OH adsorbed on Si(100)-(2×1), with one OH and one H on each dimer, and every OH on the same side of the row (coverage 0.85 per nm², intact) was studied in ωB97M-V//r2SCAN+rVV10 (remark: not checked against measurements; at best metastable, as a reacted form is lower in r2SCAN+rVV10; a bond of the surface opens), where its ΔE_ads (negative means binding) equals -2.67 eV.
Within ωB97M-V//ωB97X-D3(BJ), gaseous MoHCl4 (name: tetrachlorohydridomolybdenum) is found to have a Mo 4d character of the orbital vacated on vertical ionization of 60 %, a Cl 3p character of the orbital vacated on vertical ionization of 37 % and a r_rms of the orbital vacated on vertical ionisation of 1.7 Å.
Pca2₁ Hf0.5Zr0.5O2 with Ca on 6.25% and Nb on 12.5% of the cation sites (fully relaxed, single Hf13Zr13Nb4Ca2O64 SQS) was studied in r2SCAN+rVV10, where its mean static k value at fixed strain equals 25.4, its static k value along the long a-axis at fixed strain equals 22.0, its constant-strain static dielectric constant, b-axis component equals 27.7 and its static dielectric tensor component ε_33 at fixed strain, with 3 along the polar axis c equals 26.5.
the gas-phase ion-pair formation e⁻ + SiMe2(iBu) → SiMe2⁻ + iBu⁺ (rearranged) + e⁻ was studied in B2GP-PLYP-D3(BJ)//ωB97X-D3(BJ) (remark: not checked against measurements), where its thermochemical threshold E_th(0 K) equals 8.64 eV.
Within ωB97M-V//ωB97X-D3(BJ), the gas-phase dissociative ionization e⁻ + SnH3Me → SnH3 + CH3⁺ + 2 e⁻ (remark: not checked against measurements) is found to have a thermochemical threshold E_th(0 K) of 12.66 eV.
Within LC-ωPBE-D3(BJ)/SMD//B3LYP-D4 with no outer waters and a literature proton hydration energy, the aqueous half-reaction [MoO(OH)(H2O)4]²⁺ + e⁻ ⇌ [Mo(OH)3(H2O)3]⁺ (remark: the same calculation in ωB97M-V/SMD missed its lab check; the method's mean absolute error on like measurements is 0.44 V) is found to have a standard reduction potential E° versus the standard hydrogen electrode of 0.31 V.
a near-interface Si dangling bond with three C back-bonds at SiO2/4H-SiC(1-100) (0.3 Å into the 4H-SiC from interface 2, total charge 0, reaction: Si• + H2 → Si-H + H) was studied in hybrid DFT (HSE06) (remark: one path at one site in one model; the end is hardly a minimum; this method missed its lab check), where its FS energy referenced to the separated reactants, neutral dangling bond and gas-phase H2 equals 0.91 eV.
Within PBEsol ΔSCF on r2SCAN+rVV10 geometries, a Hf atom (in C9H24HfN3; bonded to 3 N, and to 2 N of the surface) of the adsorbed product of the step N-H* + Hf(NEtMe)4 → N-Hf(NEtMe)3* + HNEtMe on (101) surface of α-cristobalite SiO2 with NH2 at a coverage of 4.9 nm⁻² (θ = 0.61 nm⁻²) (remark: not checked against measurements; one of several forms of this termination; the surface is metastable, as it has a lower form; the product may have lower forms; less sure for a transition metal in a compound) is found to have a ΔBE(Hf 4f7/2) vs. Hf bonded to 4 N in Hf(NEtMe)4(g) of -0.54 eV.
the gas-phase dissociative ionization e⁻ + MoCl3(PMe3) → MoCl3 + PMe3⁺ + 2 e⁻ was studied in B2GP-PLYP-D3(BJ)//ωB97X-D3(BJ) (remark: not checked against measurements; a ground state's spin is unsure), where its thermochemical threshold E_th(0 K) equals 9.30 eV.
Within HSE06 on r2SCAN geometries, one excess Ru atom in amorphous carbon hydrogenated to 36 at.% H (averaged over the lowest-energy site in each cell) (remark: not checked against measurements; the glass is a bond-switching model) is found to have a transition level ε(1+/0) measured from the VBM of 0.96 eV and a transition level ε(0/1-) measured from the VBM of 2.44 eV.
gas-phase abstraction from SiHCl3 by CH3 to form SiCl3 and CH4 was studied in r2SCAN-D4//ωB97X-D3(BJ), where its H(products) − H(reactants) at 298 K equals -55.0 kJ mol⁻¹.
Within r2SCAN+rVV10, an unsupported 2-cation-layer Hf0.5Zr0.5O2 (-111) slab cleaved from the monoclinic P21/c phase (alternating Hf/Zr atomic layers, clean surfaces) (remark: not checked against measurements; the k-mesh can miss a band edge) is found to have an IE (higher-E_vac face) of 6.80 eV, an ionisation energy I measured to the lower of the slab's two vacuum levels of 6.75 eV, an electron affinity referenced to the higher of the slab's two vacuum levels of 2.56 eV, an electron affinity of the surface with the lower vacuum level of 2.50 eV and a computed bandgap energy (counting any surface states) of 4.25 eV.
Within DFT (r2SCAN), an O atom (bonded to 1 In, 1 Ga and 1 Zn; to 1 In and 2 Ga without the defect; 3.13 Å from the defect) at an O vacancy (charge +2; the missing O was bonded to 3 In and 1 Ga; nearest metals Ga at 2.1 Å, In at 2.3 Å, In at 2.4 Å, In at 2.8 Å and Zn at 2.9 Å) in a-In–Ga–Zn–O with cation ratio In:Ga:Zn = 3:2:1 (remark: not checked against measurements; a learned potential made the glass; includes a lasting rearrangement of the glass; without the cell's charged background, about 0.2 eV higher per unit of positive charge; with the core hole its sign may differ) is found to have an initial-state O 1s core-level shift (CLS) from the mean O binding energy in the defect-free film of -0.28 eV and an initial-state O 1s core-level binding energy shift relative to the same atom in the defect-free structure of -0.67 eV.
the gas-phase proton-transfer reaction SiH2Cl2 + HCl → SiHCl3 + H2 was studied in ωB97X-D3(BJ), where its d(Si-H) for the reacting bond of reactant 1 equals 1.47 Å, its MBO of the reacting Si–H bond in reactant 1 equals 0.94, its Si partial charge in the first reactant (Hirshfeld scheme) equals 0.35 e, its R_H–Cl (reacting bond in reactant 2) equals 1.28 Å and its second-reactant Mayer bond order for the H–Cl bond that undergoes reaction equals 0.99.
Within harmonic transition-state theory on RPBE//rev-vdW-DF2, the reaction HCO* → CH* + O* on Si-terminated PtSi(011) (axes b < a < c) is found to have a log10 of the forward rate coefficient in s⁻¹ at 200 °C of 0.6, a log10 of the forward rate coefficient in s⁻¹ at 300 °C of 2.9 and a log10 of the forward rate coefficient in s⁻¹ at 400 °C of 4.5.
oxygen vacancy in low-density amorphous InGaZnO4 (4.75 g/cm³) (168-atom supercell, sample 2, E_F at the CBM, referenced to ½O2) was studied in hybrid DFT (HSE06) (remark: a learned potential made the glass; not checked against measurements; the highest saddle's energy is only estimated), where its E_f + E_m (lowest formation energy, long-range migration barrier), q = +2 equals 4.77 eV.
GaN (P63mc) with Be on 6.25% of the Ga sites (2.7×10²¹ cm⁻³) (periodic array of neutral dopants, at the undoped r2SCAN lattice, site symmetry 3m) was studied in DFT (r2SCAN) (remark: not checked against measurements), where its average bond length around Be equals 1.845 Å, its min. NN distance of Be equals 1.800 Å, its longest first-neighbour distance around the beryllium atom equals 1.860 Å, its displacement of the Be atom from its ideal lattice site equals 0.04 Å and its mean nearest-neighbour distance at the substitution site in the pristine host equals 1.948 Å.
Within LC-ωPBE-D3(BJ)/SMD//B3LYP-D4, the breaking of the silicon-silicon bond in Si(SiH3)2(OH)-SiH3 (a molecular model of silicon) by the HF2⁻ ion in water (1 further explicit water, etchant at 1 mol/L, associative path) (remark: this method missed its lab check; in ωB97M-V/SMD it lies below a neighboring minimum, so is no barrier from that side; with so few waters the separated reactants lie too high, so the etchant seems too reactive) is found to have a Gibbs free energy of TS3 (H transfer) relative to the separated reactants at 25 °C of 82.2 kJ mol⁻¹.
One impact of a neutral 25 eV Ar atom on initially bare Cu(111), after adding 9.1 Cl per nm² (incident along the normal, aimed at a point 0.1 Å from the middle of the widest gap between the top atoms, on a line that passes 0.09 Å from Cu 0.5 Å below the top and 1.39 Å from Cu 2.5 Å below the top, slab at 0 K, at the moment of the greatest force on the projectile) was studied in r2SCAN+rVV10 on r2SCAN geometries (remark: not checked against measurements; one trajectory, not a mean), where its potential energy relative to the slab at rest and the projectile at infinity equals 16.14 eV.
Within PBEsol ΔSCF on r2SCAN geometries, a H_i-P_Si pair in zinc blende SiGe in F-43m (an ordered alloy, charge 0, atom: Ge with 3 Si at 2.42 Å and 1 P at 2.73 Å, 2.7 Å from the defect) (remark: such values missed their lab check; one k-point can split like atoms by about 0.3 eV) is found to have a Ge 2p BE shift vs. pristine crystal of -0.50 eV.
Within DFT (r2SCAN), diffusion of the Si vacancy along the (103)[010] symmetric tilt grain boundary in C11b MoSi2 (remark: not checked against measurements) is found to have a migration activation energy E_a,m parallel to [010] of 1.03 eV, a migration activation energy E_a,m parallel to [-301] of 1.83 eV, an excess migration barrier over bulk for the easiest direction of 0.45 eV and a migration barrier in the easiest direction minus the bulk's, plus the segregation energy of -1.58 eV.
Tetrakis(dimethylamido)hafnium adsorbed on a full inhibitor layer of (dimethylamino)trimethylsilane (bound by SiMe3(NMe2) + H* → SiC3H9* + C2H7N; 3.4 per nm²) on amorphous TiO2 with 4.1 OH per nm² (1.46 nm² cell) was studied in r2SCAN+rVV10 (remark: one patch of a glass that a learned potential made), where its minimum molecule–inhibitor H–H distance equals 2.26 Å, its h(Hf) of the precursor above the uppermost heavy atom of the unperturbed layer equals 2.2 Å and its total Bader charge of the adsorbed molecule equals 0.00 e.
Within r2SCAN+rVV10, a MgO(100) slab with 2.8 HF per nm² adsorbed on its originally bare surface (A = 1.41 nm² per surface cell) (remark: a rebuilt layer, which a real surface needn't reach; from a provisional projection) is found to have a back-bond strength as mean ICOHP before modification, Mg–O bonds that stay intact at surface Mg bonding to 1 added F of -1.39 eV and a bond-averaged ICOHP for intact back bonds from surface Mg with 1 added F to neighboring O, after modification of -1.42 eV.
Within RPBE//r2SCAN+rVV10, the reaction Si (adatom) + Ga (top layer) → Si (top layer) + Ga (adatom) (an adatom's exchange into the top layer) on clean GaSb(110) surface (lateral cell area of 1.58 nm²) (remark: not checked against measurements) is found to have a reaction energy ΔE of -0.80 eV.